Relaxed structures from a DFT study of the ligand transfer F* + Zn(acac)2 → acac* + ZnF(acac), which hands acac to a top Zn atom (originally bonded to 4 F and 1 O) on fluorinated wurtzite ZnO(10-10), with 11.9 F per nm²

They can include metastable forms and reference structures, such as a clean host or a free molecule. Learned potentials proposed many of the starting structures, and made any amorphous part.

A slab (C10F32H14O52Zn65), relaxed in r2SCAN+rVV10 with the first 72 atoms held:
173
Lattice="12.232 0 0 -5.4269 10.9622 0 0 0 32.5" pbc="T T F"
F 7.604 2.604 6
F 3.189 5.344 6
F -1.225 8.085 6
F 6.592 10.825 6
F 5.708 0.108 6.566
F 1.293 2.848 6.566
F 9.11 5.589 6.566
F 4.696 8.329 6.566
Zn 0.763 1.065 7.164
Zn 8.58 3.806 7.164
Zn 4.166 6.546 7.164
Zn -0.249 9.287 7.164
Zn 6.806 1.475 7.353
Zn 2.391 4.216 7.353
Zn -2.023 6.957 7.353
Zn 5.794 9.697 7.353
O 2.419 0.333 7.753
O 10.237 3.073 7.753
O 5.822 5.814 7.753
O 1.407 8.554 7.753
F 8.484 0.379 7.923
F 4.069 3.119 7.923
F -0.345 5.86 7.923
F 7.472 8.6 7.923
O 11.643 0.29 8.563
Zn 10.093 1.431 8.645
O 7.228 3.031 8.563
Zn 5.678 4.171 8.645
O 2.813 5.771 8.563
Zn 1.264 6.912 8.645
O -1.601 8.512 8.563
Zn -3.151 9.652 8.645
Zn 3.641 1.34 8.679
Zn -0.774 4.081 8.679
Zn 7.043 6.822 8.679
Zn 2.629 9.562 8.679
F 5.519 0.695 8.988
F 1.105 3.436 8.988
F 8.922 6.176 8.988
F 4.507 8.917 8.988
Zn 12.2 0.006 10.413
Zn 7.785 2.747 10.413
Zn 3.371 5.487 10.413
Zn -1.044 8.228 10.413
O 9.46 1.704 10.505
O 5.045 4.444 10.505
O 0.63 7.185 10.505
O -3.784 9.925 10.505
O 3.331 1.725 10.573
O -1.083 4.466 10.573
O 6.734 7.206 10.573
O 2.319 9.947 10.573
Zn 6.114 0.017 10.766
Zn 1.699 2.757 10.766
Zn -2.716 5.498 10.766
Zn 5.102 8.238 10.766
Zn 9.171 0.023 11.44
Zn 10.832 2.724 11.447
Zn 4.756 2.763 11.44
Zn 0.342 5.504 11.44
Zn 6.417 5.465 11.447
Zn -4.073 8.244 11.44
Zn 2.002 8.205 11.447
Zn -2.412 10.946 11.447
O 0.27 1.677 11.48
O 6.446 1.766 11.519
O 8.087 4.417 11.48
O 2.031 4.507 11.519
O -2.384 7.247 11.519
O 3.673 7.158 11.48
O -0.742 9.898 11.48
O 5.433 9.988 11.519
O 2.496 0.317 13.345
O 8.64 0.378 13.322
Zn 0.788 1.308 13.335
O 4.267 3.155 13.311
Zn 8.628 4.05 13.337
O 5.908 5.79 13.334
O -0.16 5.86 13.322
Zn 4.217 6.796 13.342
O 1.46 8.506 13.327
O 7.65 8.613 13.311
Zn -0.196 9.577 13.345
Zn 6.967 1.42 13.381
O 10.312 3.023 13.351
Zn 2.566 4.155 13.383
Zn -1.832 6.895 13.373
Zn 5.954 9.596 13.376
Zn 2.887 9.586 14.036
Zn 3.89 1.429 14.095
Zn -0.489 4.114 14.088
Zn 7.351 6.853 14.052
O 5.53 0.367 14.235
O 1.134 3.048 14.172
O 8.968 5.796 14.178
O 4.516 8.548 14.242
O 11.645 0.318 14.301
O 2.875 5.825 14.343
O -1.558 8.585 14.289
Zn 9.981 1.366 14.419
O 7.293 3.065 14.355
Zn 5.616 4.12 14.42
Zn 1.179 6.835 14.423
Zn -3.236 9.602 14.394
F 6.676 7.562 15.812
F 3.332 2.208 15.86
F -1.098 4.747 15.88
F 2.189 10.01 15.867
Zn 5.788 0.036 16.135
Zn 0.043 0.054 16.129
Zn 1.404 2.724 16.102
Zn 9.304 5.447 16.085
Zn 4.807 8.14 16.128
Zn 7.906 2.771 16.216
Zn 3.441 5.426 16.21
O 0.596 7.251 16.25
Zn -1.021 8.303 16.171
O -3.788 9.953 16.24
O 9.461 1.599 16.299
O 5.165 4.499 16.26
F 1.518 4.654 16.416
F -2.804 7.38 16.429
F 6.285 1.763 16.88
F 5.265 9.919 16.893
O 0.277 1.646 17.065
O 8.243 4.381 17.129
O 3.518 7.186 17.079
O -0.776 9.918 17.107
Zn 1.875 8.256 17.313
Zn 7.962 8.375 17.372
Zn 9.098 0.114 17.537
Zn 0.207 5.681 17.546
Zn 6.553 5.13 17.57
Zn -2.449 10.709 17.611
Zn 10.873 2.429 17.66
Zn 4.545 3.046 17.658
F 3.303 4.615 18.156
F 6.976 6.941 18.217
F 3.575 1.472 18.277
F -0.526 4.014 18.349
F 2.448 9.834 18.314
O -1.387 6.506 18.377
F -3.375 9.405 18.778
F 9.943 1.218 18.885
F 5.86 3.845 18.852
Zn 3.588 6.497 18.998
O 1.43 6.89 18.974
O 4.595 8.142 19.462
C -1.5 6.742 19.613
H 8.829 5.799 19.688
H 6.929 9.577 19.923
C 0.889 7.336 20.101
C -2.848 6.562 20.231
H -3.4 7.503 20.152
C -0.442 7.215 20.426
H 5.419 10.364 20.364
C 5.369 8.234 20.47
H 2.372 8.781 20.545
O 4.067 5.568 20.614
C 6.087 9.541 20.622
C 1.823 7.989 21.061
H -2.772 6.305 21.286
C 4.995 5.948 21.405
C 5.601 7.21 21.402
H 2.56 7.265 21.419
H -0.715 7.533 21.423
H 6.485 9.68 21.626
H 5.865 4.08 21.845
H 1.291 8.408 21.911
H 6.329 7.408 22.177
C 5.428 4.915 22.4
H 4.555 4.525 22.924
H 6.153 5.297 23.116

A slab (C10F32H14O52Zn65), relaxed in r2SCAN+rVV10 with the first 72 atoms held:
173
Lattice="12.232 0 0 -5.4269 10.9622 0 0 0 32.5" pbc="T T F"
F 7.604 2.604 6
F 3.189 5.344 6
F -1.225 8.085 6
F 6.592 10.825 6
F 5.708 0.108 6.566
F 1.293 2.848 6.566
F 9.11 5.589 6.566
F 4.696 8.329 6.566
Zn 0.763 1.065 7.164
Zn 8.58 3.806 7.164
Zn 4.166 6.546 7.164
Zn -0.249 9.287 7.164
Zn 6.806 1.475 7.353
Zn 2.391 4.216 7.353
Zn -2.023 6.957 7.353
Zn 5.794 9.697 7.353
O 2.419 0.333 7.753
O 10.237 3.073 7.753
O 5.822 5.814 7.753
O 1.407 8.554 7.753
F 8.484 0.379 7.923
F 4.069 3.119 7.923
F -0.345 5.86 7.923
F 7.472 8.6 7.923
O 11.643 0.29 8.563
Zn 10.093 1.431 8.645
O 7.228 3.031 8.563
Zn 5.678 4.171 8.645
O 2.813 5.771 8.563
Zn 1.264 6.912 8.645
O -1.601 8.512 8.563
Zn -3.151 9.652 8.645
Zn 3.641 1.34 8.679
Zn -0.774 4.081 8.679
Zn 7.043 6.822 8.679
Zn 2.629 9.562 8.679
F 5.519 0.695 8.988
F 1.105 3.436 8.988
F 8.922 6.176 8.988
F 4.507 8.917 8.988
Zn 12.2 0.006 10.413
Zn 7.785 2.747 10.413
Zn 3.371 5.487 10.413
Zn -1.044 8.228 10.413
O 9.46 1.704 10.505
O 5.045 4.444 10.505
O 0.63 7.185 10.505
O -3.784 9.925 10.505
O 3.331 1.725 10.573
O -1.083 4.466 10.573
O 6.734 7.206 10.573
O 2.319 9.947 10.573
Zn 6.114 0.017 10.766
Zn 1.699 2.757 10.766
Zn -2.716 5.498 10.766
Zn 5.102 8.238 10.766
Zn 9.171 0.023 11.44
Zn 10.832 2.724 11.447
Zn 4.756 2.763 11.44
Zn 0.342 5.504 11.44
Zn 6.417 5.465 11.447
Zn -4.073 8.244 11.44
Zn 2.002 8.205 11.447
Zn -2.412 10.946 11.447
O 0.27 1.677 11.48
O 6.446 1.766 11.519
O 8.087 4.417 11.48
O 2.031 4.507 11.519
O -2.384 7.247 11.519
O 3.673 7.158 11.48
O -0.742 9.898 11.48
O 5.433 9.988 11.519
O 2.489 0.309 13.34
O 8.649 0.368 13.312
Zn 0.806 1.343 13.346
O 10.283 3.018 13.309
O 4.25 3.132 13.311
Zn 8.623 4.072 13.349
O -0.204 5.818 13.288
O 5.885 5.791 13.343
Zn 4.201 6.821 13.346
O 7.65 8.617 13.308
Zn 6.99 1.419 13.377
Zn 2.579 4.167 13.379
Zn -1.836 6.902 13.387
O 1.466 8.495 13.355
Zn -0.217 9.544 13.352
Zn 5.979 9.645 13.37
Zn 3.941 1.37 14.048
Zn 7.336 6.859 14.044
Zn -0.531 4.098 14.083
Zn 2.863 9.605 14.102
O 5.576 0.329 14.227
O 1.144 3.1 14.21
O 8.964 5.82 14.225
O 4.529 8.583 14.211
O 11.677 0.347 14.329
O 7.259 3.086 14.336
O -1.567 8.567 14.342
Zn 9.99 1.372 14.39
Zn 5.582 4.121 14.418
O 2.86 5.835 14.363
Zn 1.138 6.808 14.393
Zn -3.231 9.596 14.41
F 3.348 2.011 15.841
F 6.759 7.527 15.838
F -1.355 4.289 15.872
F 2.337 10.242 15.924
Zn 1.479 2.719 16.09
Zn 9.247 5.447 16.124
O 0.304 6.827 16.102
Zn 4.877 8.237 16.066
Zn 0.456 10.901 16.126
Zn 0.095 0.105 16.178
O 9.444 1.689 16.227
Zn 7.886 2.827 16.196
Zn 3.479 5.598 16.217
Zn -0.905 8.25 16.23
O 5.018 4.407 16.261
O -3.802 9.901 16.25
F 6.28 1.735 16.894
F 1.986 4.437 16.937
F -2.6 7.22 16.9
F 5.327 9.976 16.926
O -0.806 9.924 17.047
O 0.258 1.747 17.055
O 8.013 4.467 17.094
O 3.888 7.163 17.183
Zn 4.604 2.846 17.447
Zn 8.003 8.333 17.429
Zn 9.145 0.236 17.491
Zn 10.847 2.609 17.512
Zn 0.335 5.607 17.509
Zn 6.34 5.208 17.633
Zn -2.461 10.67 17.62
F 3.553 1.459 18.283
F -0.739 4.297 18.317
F 6.958 6.952 18.296
F 2.812 9.863 18.483
Zn 2.92 7.942 18.595
F 9.916 1.465 18.795
F 5.361 3.998 18.832
F 1.444 6.594 18.793
F -3.502 9.504 18.813
H 5.547 8.627 19.556
H -0.203 10.29 19.631
H 9.164 5.534 19.74
H -2.331 7.849 20.157
C -1.351 7.491 20.445
O 3.365 7.481 20.42
H -1.782 10.083 20.425
H 10.064 4.201 20.516
C -0.712 9.915 20.525
C -2.446 5.249 20.592
C 5.566 8.337 20.61
C -1.214 6.109 20.683
C -0.372 8.462 20.69
C 4.569 7.254 20.86
H 6.58 8.047 20.873
O -0.136 5.522 21.013
Zn 1.586 6.443 20.958
O 0.831 8.23 21.057
H 5.273 9.219 21.187
H 4.785 3.116 21.323
H -0.32 10.475 21.375
H 9.186 5.391 21.497
C 4.898 6.096 21.53
O 2.757 5.04 21.593
C 4.01 5.017 21.767
H 5.929 5.963 21.823
C 4.585 3.711 22.221
H 3.862 3.172 22.831
H 5.526 3.837 22.753

A slab (C10F32H14O52Zn65), relaxed in r2SCAN+rVV10 with the first 72 atoms held:
173
Lattice="12.232 0 0 -5.4269 10.9622 0 0 0 32.5" pbc="T T F"
F 7.604 2.604 6
F 3.189 5.344 6
F -1.225 8.085 6
F 6.592 10.825 6
F 5.708 0.108 6.566
F 1.293 2.848 6.566
F 9.11 5.589 6.566
F 4.696 8.329 6.566
Zn 0.763 1.065 7.164
Zn 8.58 3.806 7.164
Zn 4.166 6.546 7.164
Zn -0.249 9.287 7.164
Zn 6.806 1.475 7.353
Zn 2.391 4.216 7.353
Zn -2.023 6.957 7.353
Zn 5.794 9.697 7.353
O 2.419 0.333 7.753
O 10.237 3.073 7.753
O 5.822 5.814 7.753
O 1.407 8.554 7.753
F 8.484 0.379 7.923
F 4.069 3.119 7.923
F -0.345 5.86 7.923
F 7.472 8.6 7.923
O 11.643 0.29 8.563
Zn 10.093 1.431 8.645
O 7.228 3.031 8.563
Zn 5.678 4.171 8.645
O 2.813 5.771 8.563
Zn 1.264 6.912 8.645
O -1.601 8.512 8.563
Zn -3.151 9.652 8.645
Zn 3.641 1.34 8.679
Zn -0.774 4.081 8.679
Zn 7.043 6.822 8.679
Zn 2.629 9.562 8.679
F 5.519 0.695 8.988
F 1.105 3.436 8.988
F 8.922 6.176 8.988
F 4.507 8.917 8.988
Zn 12.2 0.006 10.413
Zn 7.785 2.747 10.413
Zn 3.371 5.487 10.413
Zn -1.044 8.228 10.413
O 9.46 1.704 10.505
O 5.045 4.444 10.505
O 0.63 7.185 10.505
O -3.784 9.925 10.505
O 3.331 1.725 10.573
O -1.083 4.466 10.573
O 6.734 7.206 10.573
O 2.319 9.947 10.573
Zn 6.114 0.017 10.766
Zn 1.699 2.757 10.766
Zn -2.716 5.498 10.766
Zn 5.102 8.238 10.766
Zn 9.171 0.023 11.44
Zn 10.832 2.724 11.447
Zn 4.756 2.763 11.44
Zn 0.342 5.504 11.44
Zn 6.417 5.465 11.447
Zn -4.073 8.244 11.44
Zn 2.002 8.205 11.447
Zn -2.412 10.946 11.447
O 0.27 1.677 11.48
O 6.446 1.766 11.519
O 8.087 4.417 11.48
O 2.031 4.507 11.519
O -2.384 7.247 11.519
O 3.673 7.158 11.48
O -0.742 9.898 11.48
O 5.433 9.988 11.519
O 2.489 0.309 13.34
O 8.649 0.368 13.312
Zn 0.806 1.343 13.346
O 10.283 3.018 13.309
O 4.249 3.133 13.311
Zn 8.622 4.073 13.349
O -0.204 5.819 13.289
O 5.885 5.792 13.343
Zn 4.201 6.821 13.346
O 7.65 8.617 13.308
Zn 6.991 1.419 13.377
Zn 2.579 4.168 13.379
Zn -1.836 6.902 13.387
O 1.466 8.495 13.355
Zn -0.217 9.544 13.351
Zn 5.979 9.645 13.37
Zn 3.941 1.37 14.047
Zn 7.335 6.859 14.044
Zn -0.532 4.099 14.083
Zn 2.864 9.605 14.102
O 5.576 0.33 14.225
O 1.144 3.1 14.21
O 8.964 5.82 14.225
O 4.529 8.583 14.213
O 11.677 0.347 14.328
O 7.258 3.087 14.336
O -1.567 8.567 14.341
Zn 9.99 1.373 14.388
Zn 5.582 4.121 14.417
O 2.86 5.837 14.365
Zn 1.137 6.808 14.393
Zn -3.232 9.596 14.41
F 3.346 2.008 15.841
F 6.76 7.525 15.839
F -1.354 4.292 15.872
F 2.338 10.245 15.924
Zn 1.478 2.721 16.091
Zn 9.246 5.449 16.124
O 0.306 6.83 16.105
Zn 4.878 8.236 16.068
Zn 0.457 10.903 16.124
Zn 0.093 0.106 16.177
O 9.445 1.69 16.226
Zn 7.886 2.827 16.195
Zn 3.477 5.6 16.219
Zn -0.904 8.252 16.23
O 5.017 4.407 16.26
O -3.804 9.902 16.25
F 6.28 1.736 16.894
F 1.985 4.438 16.938
F -2.599 7.222 16.899
F 5.328 9.976 16.925
O -0.808 9.928 17.042
O 0.258 1.747 17.056
O 8.012 4.468 17.093
O 3.899 7.158 17.191
Zn 4.605 2.848 17.446
Zn 8.005 8.335 17.431
Zn 9.145 0.235 17.488
Zn 10.847 2.61 17.511
Zn 0.334 5.609 17.511
Zn 6.339 5.211 17.63
Zn -2.464 10.677 17.615
F 3.553 1.463 18.284
F -0.74 4.297 18.318
F 6.962 6.953 18.298
F 2.818 9.857 18.481
Zn 2.931 7.937 18.603
F 9.914 1.465 18.793
F 5.364 3.998 18.831
F 1.453 6.588 18.792
F -3.493 9.505 18.813
H -0.248 10.237 19.541
H 5.555 8.634 19.579
H 9.097 5.599 19.855
H -2.32 7.848 20.154
C -1.341 7.486 20.442
O 3.376 7.474 20.427
H 10.054 4.214 20.454
C -0.688 9.907 20.488
H -1.761 10.087 20.459
C -2.448 5.253 20.628
C 5.579 8.322 20.627
C -1.212 6.107 20.695
C -0.356 8.455 20.678
C 4.581 7.237 20.86
H 6.594 8.022 20.878
O -0.135 5.517 21.027
Zn 1.592 6.428 20.954
O 0.845 8.22 21.047
H 5.293 9.193 21.223
H 4.789 3.093 21.27
H -0.224 10.493 21.282
C 4.908 6.068 21.512
O 2.764 5.017 21.563
H 9.263 5.318 21.589
C 4.017 4.989 21.736
H 5.94 5.927 21.801
C 4.589 3.676 22.174
H 5.53 3.794 22.708
H 3.865 3.132 22.777

A slab (C5F31H7O50Zn64), relaxed in r2SCAN+rVV10 with the first 72 atoms held:
157
Lattice="12.232 0 0 -5.4269 10.9622 0 0 0 32.5" pbc="T T F"
F 7.604 2.604 6
F 3.189 5.344 6
F -1.225 8.085 6
F 6.592 10.825 6
F 5.708 0.108 6.566
F 1.293 2.848 6.566
F 9.11 5.589 6.566
F 4.696 8.329 6.566
Zn 0.763 1.065 7.164
Zn 8.58 3.806 7.164
Zn 4.166 6.546 7.164
Zn -0.249 9.287 7.164
Zn 6.806 1.475 7.353
Zn 2.391 4.216 7.353
Zn -2.023 6.957 7.353
Zn 5.794 9.697 7.353
O 2.419 0.333 7.753
O 10.237 3.073 7.753
O 5.822 5.814 7.753
O 1.407 8.554 7.753
F 8.484 0.379 7.923
F 4.069 3.119 7.923
F -0.345 5.86 7.923
F 7.472 8.6 7.923
O 11.643 0.29 8.563
Zn 10.093 1.431 8.645
O 7.228 3.031 8.563
Zn 5.678 4.171 8.645
O 2.813 5.771 8.563
Zn 1.264 6.912 8.645
O -1.601 8.512 8.563
Zn -3.151 9.652 8.645
Zn 3.641 1.34 8.679
Zn -0.774 4.081 8.679
Zn 7.043 6.822 8.679
Zn 2.629 9.562 8.679
F 5.519 0.695 8.988
F 1.105 3.436 8.988
F 8.922 6.176 8.988
F 4.507 8.917 8.988
Zn 12.2 0.006 10.413
Zn 7.785 2.747 10.413
Zn 3.371 5.487 10.413
Zn -1.044 8.228 10.413
O 9.46 1.704 10.505
O 5.045 4.444 10.505
O 0.63 7.185 10.505
O -3.784 9.925 10.505
O 3.331 1.725 10.573
O -1.083 4.466 10.573
O 6.734 7.206 10.573
O 2.319 9.947 10.573
Zn 6.114 0.017 10.766
Zn 1.699 2.757 10.766
Zn -2.716 5.498 10.766
Zn 5.102 8.238 10.766
Zn 9.171 0.023 11.44
Zn 10.832 2.724 11.447
Zn 4.756 2.763 11.44
Zn 0.342 5.504 11.44
Zn 6.417 5.465 11.447
Zn -4.073 8.244 11.44
Zn 2.002 8.205 11.447
Zn -2.412 10.946 11.447
O 0.27 1.677 11.48
O 6.446 1.766 11.519
O 8.087 4.417 11.48
O 2.031 4.507 11.519
O -2.384 7.247 11.519
O 3.673 7.158 11.48
O -0.742 9.898 11.48
O 5.433 9.988 11.519
O 2.476 0.306 13.337
O 8.645 0.399 13.305
Zn 0.794 1.341 13.348
O 10.301 3.033 13.341
O 4.245 3.135 13.308
O 5.911 5.785 13.349
O -0.174 5.859 13.317
Zn 4.219 6.8 13.338
O 1.473 8.519 13.332
O 7.666 8.584 13.316
Zn -0.194 9.568 13.333
Zn 6.973 1.425 13.378
Zn 2.557 4.146 13.379
Zn 8.622 4.079 13.361
Zn -1.865 6.878 13.394
Zn 5.99 9.597 13.361
Zn 2.895 9.61 14.032
Zn 3.901 1.388 14.057
Zn -0.521 4.123 14.085
Zn 7.389 6.818 14.085
O 5.544 0.354 14.225
O 1.126 3.084 14.237
O 4.521 8.568 14.186
O 11.641 0.333 14.279
O 7.266 3.076 14.348
O 2.848 5.822 14.319
O 8.999 5.766 14.288
O -1.536 8.573 14.289
Zn 9.977 1.378 14.408
Zn 5.589 4.114 14.408
Zn 1.165 6.852 14.4
Zn -3.22 9.579 14.403
F 3.326 2.066 15.848
F 6.665 7.574 15.786
F 2.293 10.218 15.845
F -1.087 4.682 15.926
Zn 0.042 0.051 16.096
Zn 1.423 2.724 16.142
Zn 4.788 8.186 16.072
Zn 0.399 10.923 16.111
Zn 7.923 2.827 16.195
Zn 3.452 5.54 16.174
O 0.615 7.144 16.248
Zn -0.957 8.264 16.166
O -3.804 9.951 16.227
O 9.457 1.652 16.28
O 5.003 4.398 16.251
Zn 9.333 5.499 16.315
F -2.824 7.463 16.388
F 6.3 1.729 16.885
F 1.85 4.511 16.885
F 5.25 9.949 16.867
O 0.302 1.61 17.072
O 8.002 4.47 17.088
O 3.62 7.186 17.071
O -0.776 9.897 17.085
Zn 9.009 0.09 17.445
Zn 7.902 8.383 17.365
Zn 4.618 2.823 17.451
Zn 0.119 5.566 17.507
Zn 1.952 7.971 17.533
Zn 6.323 5.203 17.597
Zn -2.464 10.645 17.605
Zn 10.881 2.317 17.682
O -1.691 6.18 18.213
F 6.808 7.011 18.203
F 3.565 1.428 18.268
F 2.486 9.705 18.287
F -0.51 3.892 18.384
F 9.834 1.157 18.84
F 5.391 3.981 18.809
F -3.385 9.342 18.765
O 0.985 6.824 18.871
H 8.645 5.089 19.491
C -1.848 6.3 19.474
H 8.368 6.775 19.922
C 9.056 5.934 20.044
C 0.445 7.133 20.016
C -0.856 6.801 20.345
H 1.653 8.796 20.508
C 1.332 7.856 20.968
H 9.125 5.701 21.105
H 2.235 7.268 21.144
H -1.163 6.981 21.366
H 0.839 8.07 21.913

A slab (C10F32H14O52Zn65), relaxed in r2SCAN+rVV10 with the first 72 atoms held:
173
Lattice="12.232 0 0 -5.4269 10.9622 0 0 0 32.5" pbc="T T F"
F 7.604 2.604 6
F 3.189 5.344 6
F -1.225 8.085 6
F 6.592 10.825 6
F 5.708 0.108 6.566
F 1.293 2.848 6.566
F 9.11 5.589 6.566
F 4.696 8.329 6.566
Zn 0.763 1.065 7.164
Zn 8.58 3.806 7.164
Zn 4.166 6.546 7.164
Zn -0.249 9.287 7.164
Zn 6.806 1.475 7.353
Zn 2.391 4.216 7.353
Zn -2.023 6.957 7.353
Zn 5.794 9.697 7.353
O 2.419 0.333 7.753
O 10.237 3.073 7.753
O 5.822 5.814 7.753
O 1.407 8.554 7.753
F 8.484 0.379 7.923
F 4.069 3.119 7.923
F -0.345 5.86 7.923
F 7.472 8.6 7.923
O 11.643 0.29 8.563
Zn 10.093 1.431 8.645
O 7.228 3.031 8.563
Zn 5.678 4.171 8.645
O 2.813 5.771 8.563
Zn 1.264 6.912 8.645
O -1.601 8.512 8.563
Zn -3.151 9.652 8.645
Zn 3.641 1.34 8.679
Zn -0.774 4.081 8.679
Zn 7.043 6.822 8.679
Zn 2.629 9.562 8.679
F 5.519 0.695 8.988
F 1.105 3.436 8.988
F 8.922 6.176 8.988
F 4.507 8.917 8.988
Zn 12.2 0.006 10.413
Zn 7.785 2.747 10.413
Zn 3.371 5.487 10.413
Zn -1.044 8.228 10.413
O 9.46 1.704 10.505
O 5.045 4.444 10.505
O 0.63 7.185 10.505
O -3.784 9.925 10.505
O 3.331 1.725 10.573
O -1.083 4.466 10.573
O 6.734 7.206 10.573
O 2.319 9.947 10.573
Zn 6.114 0.017 10.766
Zn 1.699 2.757 10.766
Zn -2.716 5.498 10.766
Zn 5.102 8.238 10.766
Zn 9.171 0.023 11.44
Zn 10.832 2.724 11.447
Zn 4.756 2.763 11.44
Zn 0.342 5.504 11.44
Zn 6.417 5.465 11.447
Zn -4.073 8.244 11.44
Zn 2.002 8.205 11.447
Zn -2.412 10.946 11.447
O 0.27 1.677 11.48
O 6.446 1.766 11.519
O 8.087 4.417 11.48
O 2.031 4.507 11.519
O -2.384 7.247 11.519
O 3.673 7.158 11.48
O -0.742 9.898 11.48
O 5.433 9.988 11.519
O 2.488 0.313 13.335
O 8.65 0.362 13.316
Zn 0.805 1.349 13.348
O 10.285 3.018 13.31
O 4.247 3.132 13.306
Zn 8.627 4.074 13.349
O -0.203 5.817 13.291
O 5.883 5.793 13.34
Zn 4.199 6.823 13.345
O 7.645 8.618 13.306
Zn 6.994 1.418 13.376
Zn 2.576 4.166 13.377
Zn -1.833 6.904 13.385
O 1.468 8.494 13.36
Zn -0.213 9.544 13.351
Zn 5.972 9.646 13.374
Zn 3.94 1.371 14.046
Zn 7.338 6.858 14.037
Zn -0.535 4.101 14.094
Zn 2.861 9.605 14.115
O 5.577 0.331 14.226
O 1.143 3.104 14.216
O 8.968 5.823 14.222
O 4.526 8.579 14.225
O 11.671 0.353 14.322
O 7.269 3.081 14.337
O -1.56 8.565 14.344
Zn 9.983 1.378 14.395
Zn 5.592 4.112 14.401
O 2.852 5.839 14.359
Zn 1.128 6.81 14.403
Zn -3.226 9.595 14.394
F 3.341 2.008 15.834
F 6.769 7.509 15.837
F -1.373 4.279 15.877
F 2.332 10.24 15.946
Zn 1.483 2.733 16.099
Zn 9.248 5.462 16.124
O 0.3 6.823 16.119
Zn 4.882 8.221 16.076
Zn 0.449 10.913 16.127
Zn 0.1 0.116 16.165
O 9.436 1.687 16.236
Zn 7.885 2.838 16.208
O 5.026 4.39 16.236
Zn 3.486 5.573 16.192
Zn -0.902 8.255 16.24
O -3.799 9.911 16.226
F 6.283 1.738 16.908
F -2.606 7.235 16.911
F 5.35 9.965 16.903
F 1.992 4.448 16.958
O -0.82 9.938 17.043
O 0.262 1.751 17.055
O 7.995 4.494 17.084
O 3.971 7.089 17.207
Zn 7.995 8.359 17.414
Zn 9.164 0.21 17.483
Zn 10.85 2.611 17.513
Zn 4.613 2.863 17.456
Zn 6.321 5.253 17.604
Zn 0.365 5.637 17.56
Zn -2.476 10.699 17.596
F 3.539 1.486 18.27
F -0.72 4.299 18.322
F 6.948 6.994 18.306
F 2.952 9.766 18.493
Zn 3.008 7.829 18.635
F 9.938 1.437 18.792
F 5.345 4.058 18.812
F -3.566 9.574 18.791
F 1.425 6.648 18.853
H 9.181 5.73 19.598
H -0.341 10.559 19.58
H 5.756 8.099 19.81
H -2.397 8.059 20.093
H 4.853 9.536 20.317
H -1.927 10.307 20.349
C -1.414 7.727 20.403
H -2.185 4.426 20.457
C -2.477 5.473 20.492
O 3.298 7.386 20.505
C -0.854 10.172 20.465
C -1.264 6.348 20.637
C -0.469 8.735 20.647
C 5.319 8.612 20.674
O -0.192 5.763 21.01
O 0.736 8.549 21.028
Zn 1.442 6.76 21.182
C 4.276 7.743 21.286
H -0.495 10.751 21.317
H 9.097 5.631 21.351
H 6.116 8.861 21.37
C 4.357 7.327 22.602
O 2.323 6.1 22.785
H 5.226 7.641 23.161
C 3.422 6.5 23.264
H 3.73 4.945 24.669
C 3.727 6.036 24.658
H 4.681 6.406 25.028
H 2.924 6.357 25.324
